Calculations on the fragmentation of adsorbed CH3CH into CH3 and CH adspecies on Si-terminated t-WSi2(112) with harmonic transition-state theory on rev-vdW-DF2 (remark: this method missed its lab check on barriers; the surface itself rearranges) yield a log10(k_f/s⁻¹) at 200 °C of -5.7, a log10(k_f/s⁻¹) at 300 °C of -2.4, a log10(k_f/s⁻¹) at 400 °C of 0.0 and a log₁₀(k_−1/s⁻¹), reverse step, per site with θ = 1 for each reacting adsorbate, T = 300 °C of -10.3. With harmonic transition-state theory on rev-vdW-DF2, we obtain for NiF2(a) → NiF(a) + F(a) on NiSi(111)-Ni/Si (remark: this method missed its lab check on barriers; the saddle has no imaginary mode on a rigid slab; the surface itself rearranges; the barrier may be too low, as DFT didn't follow the whole path) a log10(k_f/s⁻¹) at 200 °C of 11.3, a log10(k_f/s⁻¹) at 300 °C of 11.6 and a log10(k_f/s⁻¹) at 400 °C of 11.8. With harmonic transition-state theory on r2SCAN+rVV10//rev-vdW-DF2, we obtain for the reaction Mo((CH3)3CNH2)((CH3)3CN)(NH2)* → Mo((CH3)3CN)(NH2)* + (CH3)3CNH2* on Mo/N-terminated β-Mo2N(001) (remark: the same calculation in rev-vdW-DF2 missed its lab check on barriers; the saddle is mainly another motion than the bond's breaking) a log10(k_f/s⁻¹) at 200 °C of 8.9, a log10(k_f/s⁻¹) at 300 °C of 9.9 and a log10(k_f/s⁻¹) at 400 °C of 10.6. Calculations on the reaction Ru(acac)2(CO)2* → Ru(CH3C(O)CHC(CH2)O)(acac)(CO)2* + H* on Ru(0001) precovered with 1.9 acac per nm² (1.59 nm² cell, acac: acetylacetonate) with harmonic transition-state theory on r2SCAN+rVV10//rev-vdW-DF2 (remark: the same calculation in rev-vdW-DF2 missed its lab check on clean surfaces' barriers; may be too fast, as any rise to the separated fragments isn't counted) yield a log10(k_f/s⁻¹) at 200 °C of 12.1, a log10(k_f/s⁻¹) at 300 °C of 12.2 and a log10(k_f/s⁻¹) at 400 °C of 12.2. With harmonic transition-state theory on r2SCAN+rVV10//rev-vdW-DF2, we obtain for the reaction Ta(HF)N* → TaN* + HF* on N-terminated ε-TaN(10-11) (remark: the same calculation in rev-vdW-DF2 missed its lab check on barriers; a reactant or product has no intact minimum) a log10(k_f/s⁻¹) at 200 °C of 8.3, a log10(k_f/s⁻¹) at 300 °C of 9.1 and a log10(k_f/s⁻¹) at 400 °C of 9.7. Calculations on the reaction SiH3OC(CF3)(CHC(CF3)(O))* → hfac* + SiH3* on Ir(211) (hfac: hexafluoroacetylacetonate) with harmonic transition-state theory on optB88-vdW//rev-vdW-DF2 (remark: the same calculation in rev-vdW-DF2 missed its lab check on barriers; it probably has a faster way to split; only an estimate, as no saddle converged; a reactant or product has no intact minimum; further bonds break past the saddle) yield a log10(k_f/s⁻¹) at 200 °C of 9.3, a log10(k_f/s⁻¹) at 300 °C of 9.9, a log10(k_f/s⁻¹) at 400 °C of 10.3 and a log10 γ at 300 °C, γ = reaction probability per gas-surface collision of 0.0. Calculations on Al(C2H5)Br_ad → Al(C2H5)_ad + Br_ad on Al-terminated γ-TiAl (110) with harmonic transition-state theory on RPBE//rev-vdW-DF2 yield a log10(k_f/s⁻¹) at 200 °C of 11.2, a log10(k_f/s⁻¹) at 300 °C of 11.4, a log10(k_f/s⁻¹) at 400 °C of 11.5 and a log₁₀(k_−1/s⁻¹), reverse step, per site with θ = 1 for each reacting adsorbate, T = 300 °C of 11.6. Calculations on formation of cyclo[C(CH2CH3)CH2CHCHCHCH]* and H* from cyclo[C(CH2CH3)CH2CH2CHCHCH]* on the Mo(110) facet with harmonic transition-state theory on rev-vdW-DF2 (remark: this method missed its lab check on barriers) yield a log10(k_f/s⁻¹) at 200 °C of 12.2, a log10(k_f/s⁻¹) at 300 °C of 12.3, a log10(k_f/s⁻¹) at 400 °C of 12.5, a log₁₀(k_−1/s⁻¹), reverse step, per site with θ = 1 for each reacting adsorbate, T = 300 °C of 6.2 and a log10 γ at 300 °C, γ = reaction probability per gas-surface collision of 0.0. With harmonic transition-state theory on r2SCAN+rVV10//rev-vdW-DF2, we obtain for the Ti(NH)Cl* + H* → Ti(NH)* + HCl* step on the (100) surface of TiN with mixed N/Ti termination (remark: the same calculation in rev-vdW-DF2 missed its lab check on barriers; the saddle is only one stage's, and another may be higher; freeing the products takes more than this barrier; a lower minimum lies just before the saddle; DFT didn't follow the whole path; a reactant or product has no intact minimum) a 200 °C forward rate constant per site at unit coverages, log10(k/s⁻¹) of -12.8, a 300 °C forward rate constant per site at unit coverages, log10(k/s⁻¹) of -8.1 and a 400 °C forward rate constant per site at unit coverages, log10(k/s⁻¹) of -4.8. With harmonic transition-state theory on optB88-vdW//rev-vdW-DF2, we obtain for CH* → C* + H* on C-precovered Rh(111) (4.0 C atoms/nm²) (slab cell with a surface area of 1.01 nm²) (remark: the same calculation in rev-vdW-DF2 missed its lab check on clean surfaces' barriers) a log10(k_f/s⁻¹) at 200 °C of 0.1, a log10(k_f/s⁻¹) at 300 °C of 2.4, a log10(k_f/s⁻¹) at 400 °C of 4.1 and a log₁₀(k_−1/s⁻¹), reverse step, per site with θ = 1 for each reacting adsorbate, T = 300 °C of 8.4. With harmonic transition-state theory on optB88-vdW//rev-vdW-DF2, we obtain for the surface reaction NC(O)O_ads → CO2_ads + N_ads on single-crystal Cu(111) (remark: the same calculation in rev-vdW-DF2 missed its lab check on barriers) a log10(k_f/s⁻¹) at 200 °C of 8.3, a log10(k_f/s⁻¹) at 300 °C of 9.3, a log10(k_f/s⁻¹) at 400 °C of 9.9 and a log₁₀(k_−1/s⁻¹), reverse step, per site with θ = 1 for each reacting adsorbate, T = 300 °C of 9.2. Calculations on SiClF2* → SiF2* + Cl* on Ru/Si-terminated RuSi(110) with the CsCl structure with harmonic transition-state theory on r2SCAN+rVV10//rev-vdW-DF2 (remark: the same calculation in rev-vdW-DF2 missed its lab check on barriers) yield a log10(k_f/s⁻¹) at 200 °C of 4.0, a log10(k_f/s⁻¹) at 300 °C of 5.5, a log10(k_f/s⁻¹) at 400 °C of 6.6 and a log₁₀(k_−1/s⁻¹), reverse step, per site with θ = 1 for each reacting adsorbate, T = 300 °C of 10.0.